First-principles data

compound	space group	system	method	result
NbTaN₂	P3̄m1	S_N, 25% S-doped	r2SCAN	lattice constant a 2.985 Å; lattice constant c 6.165 Å; mean distance from the doped site to its 6 nearest neighbours 2.507 Å; change in volume per atom 9.820 %
In₂Cu₉Mg	C2/m	-	r2SCAN	lattice constant a 8.543 Å; lattice constant b 4.932 Å; lattice constant c 8.530 Å
Pt2CoCu4	C2/m	-	r2SCAN	lattice constant a 4.587 Å; lattice constant b 2.654 Å; lattice constant c 14.86 Å; density 12.98 g/cm³; mean distance to the nearest neighbour 2.553 Å; mean distance from Co to its 12 nearest neighbours 2.590 Å
TiSi₃O₈	Pmmm	-	r2SCAN	lattice constant a 2.729 Å; lattice constant b 6.098 Å; lattice constant c 6.125 Å